{"compound": "V₂W₄B₂C₅", "space_group": "#187", "method": "r²SCAN", "total magnetic moment per atom [μB/atom]": 0.0}
{"compound": "Ga33O47", "space_group": "Pm", "method": "r²SCAN", "total magnetic moment per atom [μB/atom]": 0.0}